According to r2SCAN, HfZr2Zn3 (P4/mmm) has an E_f of -0.30 eV per atom.
At the MACE-MPA-0 (machine-learned potential) level, LaNiGeN (P4/nmm) shows an E_f of -0.90 eV per atom.
According to HSE06, Rb2TeCl4I2 (I4/m) has an E_f of -1.18 eV per atom.
According to SevenNet-l3i5 (machine-learned potential), HfIr8 (I4/mmm) has an E_f of -0.27 eV per atom.
According to r2SCAN+D3(BJ), Ta2WGe3Si3 (C2) has an E_f of -0.24 eV per atom.
According to PBEsol+D3, KCuS (Pnma) (remark: doubtful: it includes the strain energy of another functional's geometry) has an E_f of -0.70 eV per atom.
At the PET-OMat-S (machine-learned potential) level, Pt2Pd2Sn (C2/m) shows an E_f of -0.34 eV per atom.
According to PET-OMat-S (machine-learned potential), Hf3AlC (Cmcm) has an E_f of -0.63 eV per atom.
At the TM level, MgMn2F6 (R-3) (remark: doubtful: it includes the strain energy of another functional's geometry) shows an E_f of -2.74 eV per atom.
At the MS-PBEl level, V3Se4 (C2/m) (remark: doubtful: it includes the strain energy of another functional's geometry) shows an E_f of -0.74 eV per atom.
At the PBEsol level, Rb2PtTe2 (Immm) shows an E_f of -0.78 eV per atom.
According to r2SCAN-L, V2AlN (R-3m) (remark: doubtful: it includes the strain energy of another functional's geometry) has an E_f of -0.78 eV per atom.
At the r2SCAN level, ZrPt4Hg2Au2 (Imm2) shows an E_f of -0.21 eV per atom.
According to r2SCAN, IrFe3Ru5 (Imm2) (remark: doubtful) has an E_f of 0.09 eV per atom.
According to vdW-DF, monoclinic lanthanum monosilicate (remark: doubtful: it includes the strain energy of another functional's geometry) has an E_f of -3.44 eV per atom.
At the r2SCAN+rVV10 level, CaCu3Si2Ge2O12 (C2/m) shows an E_f of -2.01 eV per atom.